Task: estimate the optB88-vdW//rev-vdW-DF2 result for the reaction N2H4* → 2 NH2* on Rh(111) precovered with 2.5 Me-amd per nm² (1.57 nm² cell, Me-amd: N,N'-dimethylacetamidinate) (remark: the same calculation in rev-vdW-DF2 missed its lab check on clean surfaces' barriers).
Answer: barrier height from the adsorbed reactant to the transition state 0.55 eV and reverse activation barrier from the separately adsorbed products 1.83 eV

Task: estimate the rev-vdW-DF2 result for the reaction CoCp(CO)2* → Co(CO)2* + (Cp)* on Si-terminated CoSi2(111) precovered with 5.4 CH3 per nm² (1.49 nm² cell) (remark: this method missed its lab check on clean surfaces' barriers; the surface itself rearranges; DFT didn't follow the whole path).
Answer: barrier height from the adsorbed reactant to the transition state 0.30 eV and saddle-point energy with respect to the gaseous reactant -0.90 eV

Task: estimate the rev-vdW-DF2 result for the reaction CH3OH* → CH2OH* + H* on Ir(211) precovered with 1.6 (MeCp) per nm² (1.82 nm² cell) (remark: this method missed its lab check on clean surfaces' barriers).
Answer: barrier height from the adsorbed reactant to the transition state 0.60 eV and reverse activation barrier from the separately adsorbed products 1.27 eV

Q: What does RPBE//rev-vdW-DF2 give for the reaction CCHCHCHC* → CCHCHCC* + H* on Al/Co-terminated CoAl(110) precovered with 13.2 Al per nm² (0.91 nm² cell) (remark: the surface itself rearranges)?
A: The barrier height from the adsorbed reactant to the transition state is 1.57 eV, the reverse activation barrier from the separately adsorbed products is 1.12 eV and the transition-state destabilization relative to the clean surface, both energies referenced to the gas (positive = less stable) is 0.74 eV.

Task: estimate the RPBE//rev-vdW-DF2 result for the reaction (CH3)2NNH2* → CH3N(CH2)NH2* + H* on Ru(0001) precovered with 2.9 CH2CHCH2 per nm² (1.02 nm² cell) (remark: the reactant is unbound in this method, so this means little).
Answer: barrier height from the adsorbed reactant to the transition state 0.96 eV

Task: estimate the optB88-vdW//rev-vdW-DF2 result for cyclo[CH(SiH)CHCHCHCH]* + * → cyclo[CH(Si)CHCHCHCH]* + H* on Mo/Si-terminated MoSi$_{2}$(110) of the tetragonal polymorph (remark: the same calculation in rev-vdW-DF2 missed its lab check).
Answer: barrier height from the adsorbed reactant to the transition state 0.57 eV

Q: What does r2SCAN+rVV10//rev-vdW-DF2 give for Mo(CH$_{2}$CHCHCH$_{2}$)$_{2}$* → Mo(CH$_{2}$CHCHCH$_{2}$)* + CH$_{2}$CHCHCH$_{2}$* on Mo(110) (remark: the same calculation in rev-vdW-DF2 missed its lab check; the barrier may be too low, as DFT didn't follow the whole path; the barrier may be far too high, as the path may not begin at the reactant's lowest pose)?
A: The barrier height from the adsorbed reactant to the transition state is 0.76 eV.

Q: What does optB88-vdW//rev-vdW-DF2 give for the reaction Hdmap* → dmap* + H* on Al/Cu-terminated η2-CuAl(001) (axes b < c < a) (Hdmap: 1-dimethylamino-2-propanol, dmap: 1-dimethylamino-2-propoxide) (remark: the same calculation in rev-vdW-DF2 missed its lab check)?
A: The barrier height from the adsorbed reactant to the transition state is 0.22 eV and the saddle-point energy with respect to the gaseous reactant is -1.38 eV.

Q: What does optB88-vdW//rev-vdW-DF2 give for the reaction NiCp2* → Ni(cyclo[CCHCHCHCH])(Cp)* + H* on Ni/Si-terminated NiSi(111) precovered with 5.2 Cl per nm² (1.54 nm² cell) (remark: the same calculation in rev-vdW-DF2 missed its lab check on clean surfaces' barriers; the layer rearranges into a higher form than its reference, and a lower one may exist; the search may have missed a lower arrangement of the layer)?
A: The barrier height from the adsorbed reactant to the transition state is 1.11 eV and the transition-state destabilization relative to the clean surface, both energies referenced to the gas (positive = less stable) is 0.73 eV.

Q: What does r2SCAN+rVV10//rev-vdW-DF2 give for the reaction Cu(hfac)(cod)* → Cu(cod)* + hfac* on Al-terminated θ-CuAl2(001) precovered with 15.9 Al per nm² (1.83 nm² cell, cod: 1,5-cyclooctadiene, hfac: hexafluoroacetylacetonate) (remark: the same calculation in rev-vdW-DF2 missed its lab check on clean surfaces' barriers; the surface itself rearranges; the saddle has no imaginary mode on a rigid slab)?
A: The barrier height from the adsorbed reactant to the transition state is 0.16 eV.

Task: estimate the rev-vdW-DF2 result for the reaction Hf(cyclo[CCHCHCHCH])CpCl* → Hf(cyclo[CCHCHCHCH])(Cp)* + Cl* on Hf/N-terminated HfN(100) (remark: this method missed its lab check).
Answer: barrier height from the adsorbed reactant to the transition state 0.99 eV

Task: estimate the rev-vdW-DF2 result for the reaction Ni(CH2CHCH2)(Cp)* → Ni(CH2CHCH)(Cp)* + H* on Ni-terminated δ-Ni2Si(100) (axes b < a < c) precovered with 13.4 Si per nm² (1.05 nm² cell) (remark: this method missed its lab check on clean surfaces' barriers; the surface itself rearranges).
Answer: barrier height from the adsorbed reactant to the transition state 1.60 eV and saddle-point energy with respect to the gaseous reactant -0.67 eV